{"compound": "substitutional Zn on the Cu site in amorphous Cu50Zr50", "system": "mean over sites", "method": "RPBE on r²SCAN geometries", "remark": "not checked against measurements; a learned potential made the glass; some hops end in hardly any well; only 1 site gave a value; sites were chosen for an easy hop of the host's atom", "migration barrier into a neighboring Cu vacancy [eV]": 0.28}